a-InGaZnO₄ (cooling rate 270 K/ps), Ga atom (bonded to 4 O at 1.83 to 1.89 Å), defect-free, quenched sample 1 / HSE06 on r2SCAN geometries (remark: such values missed their lab check; a learned potential made the glass; the sign means little, as η is near 1) / ⁷¹Ga quadrupolar coupling constant C_Q 13.4 MHz
pair of neutral Cd and La atoms in vacuum, lowest electronic state found / scalar-relativistic r2SCAN / HOMO eigenvalue at an interatomic distance of 2.4 Å -3.18 eV / HOMO eigenvalue at an interatomic distance of 2.6 Å -3.26 eV / HOMO eigenvalue at an interatomic distance of 2.8 Å -3.29 eV / HOMO eigenvalue at an interatomic distance of 3 Å -3.33 eV